Simulation summary

Q: What does DFT (r2SCAN) give for AgTiZr (I4mm) (+2% [100] uniaxial strain) (remark: without LO-TO splitting)?
A: The highest zone-center phonon frequency is 251 cm⁻¹.

Task: estimate the EAM (force field) result for Zr4NiCo (I422) (remark: without LO-TO splitting).
Answer: highest zone-center phonon frequency 265 cm⁻¹